DFT results

Within HISS, a sheet of Hf2TiTe6 in R-3 (2-layer-thick film) (remark: doubtful: the k-mesh, or the interpolation on it, may be too coarse) is found to have a density of electronic states g(E) within roughly 0.2 eV on either side of the Fermi level of 0.104 states/eV per atom.
Within r2SCAN+D3(BJ), a sheet of V2Se in P4/nmm (1 layer) is found to have a density of electronic states g(E) within roughly 0.2 eV on either side of the Fermi level of 0.794 states/eV per atom.
Within r²SCAN, Hf2Ga2Al in Fdd2 is found to have a density of electronic states g(E) within roughly 0.2 eV on either side of the Fermi level of 0.470 states/eV per atom.
PrTlTe2 in R-3m was studied in GGA-PBEsol, where its density of electronic states g(E) within roughly 0.2 eV on either side of the Fermi level equals 1.727 states/eV per atom, its avg. Fermi velocity v_F equals 0.461 10⁵ m/s, its spin polarization near E_F equals 99.17 % and its max. atomic spin moment m_s equals 2.080 Bohr magnetons.
Within GGA-PBEsol, a (100) film of ScHf2Zn9 (thickness: approx. 8 Å, indexing: ordered cell, substitution: Ag for outermost Zn) is found to have a density of electronic states g(E) within roughly 0.2 eV on either side of the Fermi level of 0.736 states/eV per atom.
Sc4InSnC2 in P-6m2 was studied in HSE, where its density of electronic states g(E) within roughly 0.2 eV on either side of the Fermi level equals 0.193 states/eV per atom.
Within r2SCAN+rVV10, the (110) face of Co2PdAl3 in P4/mmm (5.9 Å thick film) is found to have a density of electronic states g(E) within roughly 0.2 eV on either side of the Fermi level of 0.426 states/eV per atom, a spin polarization near E_F of 5.88 % and a max. atomic spin moment m_s of 1.145 Bohr magnetons.
A sheet of GeSSe in Pmm2 (3-layer-thick film) was studied in rVV10, where its density of electronic states g(E) within roughly 0.2 eV on either side of the Fermi level equals 0.123 states/eV per atom.
Within r²SCAN, the (110) surface of Ti4MnRh3 in P4/mmm (8.4 Å film) is found to have a density of electronic states g(E) within roughly 0.2 eV on either side of the Fermi level of 0.752 states/eV per atom.
Within r²SCAN, the (110) face of Y4IrAg3 in P4/mmm (12.4 Å thick film) (remark: doubtful) is found to have a density of electronic states g(E) within roughly 0.2 eV on either side of the Fermi level of 0.692 states/eV per atom.
Within HSEsol, the (11-20) face of Ru2Co3Ni in P3m1 (5.2 Å thick film) (remark: doubtful: the cells may be in different spin or electronic states, so their differences needn't come from the stated change) is found to have a density of electronic states g(E) within roughly 0.2 eV on either side of the Fermi level of 0.398 states/eV per atom and a spin polarization near E_F of 2.58 %.
Within r2SCAN+SOC, the (100) face of CaIr2GaSi in P4/nmm (6.2 Å thick film) is found to have a density of electronic states g(E) within roughly 0.2 eV on either side of the Fermi level of 0.412 states/eV per atom.